{"compound": "Y(OH)3", "space_group": "Pmn2_1", "method": "r²SCAN+rVV10", "calculated band gap Eg [eV]": 5.27}
{"compound": "BaYCuMnO5", "space_group": "P4/nmm", "method": "HSE06 hybrid DFT", "calculated band gap Eg [eV]": 1.59}